Simulation summary

Calculations on LiScCdP2 in P3m1 with r²SCAN, of the electrons alone, at long wavelengths yield a birefringence of 0.125 and a real part of the refractive index of 3.610.

With r²SCAN+rVV10, we obtain for CsBaP in P4/nmm a theoretical energy band gap of 1.46 eV.

Calculations on CsGaO2 in Cmmm with r2SCAN meta-GGA yield a mass density of 4.54 g/cm^3, a formation energy with respect to competing phases of 31 meV/atom and an energy of cohesion of 4.26 eV/atom.

With r2SCAN meta-GGA, we obtain for Cu2TeSe in P4mm a heat of formation of -0.12 eV/atom.

Calculations on LiCdBS3 in P3_1 with r2SCAN meta-GGA yield a mass density of 3.09 g/cm^3, a formation energy with respect to competing phases of 42 meV/atom and an energy of cohesion of 3.79 eV/atom.

Calculations on Cs2PtAu in P-3m1 with r²SCAN+rVV10 yield a heat of formation of -0.21 eV/atom.

Calculations on fluorite-type PtSn2 with DFT (PBEsol) yield a room-temperature resistivity of 11.8 micro-ohm cm.

Calculations on LiPtAl in F-43m with r2SCAN meta-GGA yield a V/N of 16.6 A^3/atom.

Calculations on Cs2WO4 in Fd-3m with r2SCAN meta-GGA yield a V/N of 22.6 A^3/atom.

With DFT (PBEsol), we obtain for CaPtSi in I4_1md a square-wire resistivity ρ (w = 8 nm, T = 300 K) of 86.6 micro-ohm cm.

With r²SCAN+rVV10, we obtain for ScInTe2 in R-3m a theoretical energy band gap of 0.00 eV.

With r2SCAN meta-GGA, we obtain for KHg2Tl2 in I4/mmm a net magnetic moment μ of 0.00 Bohr magnetons per atom.

With r2SCAN meta-GGA, we obtain for NiCuSb in P63/mmc a mass density of 8.97 g/cm^3, a formation energy with respect to competing phases of 389 meV/atom, an energy of cohesion of 3.48 eV/atom and a DOS at the Fermi level of 0.41 per eV per atom.

With HSE06 hybrid DFT, we obtain for Ga2PSCl in Pmn2_1 a theoretical energy band gap of 3.15 eV.

Calculations on LiIn2Te3I in Cm with derived from perturbation theory for the dielectric response (r²SCAN) yield a highest principal index of refraction of 2.59 and a mean Born effective charge Z* of indium of 2.61 e.

Calculations on NaNb2O4Br3 in Cmm2 with rev-vdW-DF2 yield a heat of formation of -2.06 eV/atom.